| Formula | Case | Theory | Result |
|---|---|---|---|
| RuCl2(CO)2 adsorbed on Al-terminated RuAl(100) | - | rev-vdW-DF2 | longest Ru–C bond in the adsorbed species 1.97 Å; longest C–O bond in the adsorbed species 1.41 Å; ruthenium–chlorine bond length in the adsorbate 2.66 Å |
| Ru(cymene)(chd) adsorbed on Ru(0001) precovered with 3.8 NH per nm² | 1.59 nm² cell, chd: 1,3-cyclohexadiene, cymene: p-cymene | rev-vdW-DF2 | longest Ru–C bond in the adsorbed species 2.27 Å; maximum C–C bond distance in the adsorbate 1.54 Å |